## chalcopyrite AlAgSe₂ (I-42d), Mg replacing Al, at the defect's most favorable μ limit
r2SCAN with HSE06 band edges results
formation energy with Fermi level in mid gap: 0.15 eV